Calculated properties

Within LAK, rhombohedral MgYCo3Cu in R3m, no. 160 (remark: doubtful: it includes the strain energy of another functional's geometry) is found to have an energy relative to the composition-weighted average of MgYCu4 and MgYCo4 in their F-43m forms of -3.990 meV atom⁻¹.
Within r2SCAN, trigonal LaPbSbO6 in P312, no. 149 is found to have a m_e* of 0.51 m0.
A neutral As vacancy (next to 4 Al) in InAl3As3Sb in Pm (32-atom cell) was studied in r2SCAN, where its average outward breathing displacement of the defect's nearest neighbours equals -0.123 angstrom and its displacement d_max of the most displaced host atom equals 0.677 angstrom.
Within r2SCAN, tetragonal Ca5Pd4Au in P4/mmm, no. 123 is found to have an electronic density of states near the Fermi level (within about 0.4 eV) of 0.343 states/eV per atom.
Within PBEsol, the Cd_In defect (next to 10 In and 2 Y) in cubic YIn7 in Fm-3m, no. 225 (1 in 28) is found to have an electronic density of states near the Fermi level (within about 0.4 eV) of 0.472 states/eV per atom.
Within HSE03, the (10-11) facet of AlB2-type hafnium diboride in P6/mmm, no. 191 (6.4 Å film) (remark: doubtful: it includes the strain energy of another functional's geometry) is found to have an E_surf of 3.1 J m⁻².
Within PBEsol, the Fe_Ir defect (4-fold site) in tetragonal Hf3Ir5B2 in P4/mbm, no. 127 (1 in 20) is found to have an electronic density of states near the Fermi level (within about 0.4 eV) of 0.322 states/eV per atom.
permingeatite (Cu3SbSe4) was studied in PBEsol, where its electronic density of states near the Fermi level (within about 0.4 eV) equals 0.388 states/eV per atom.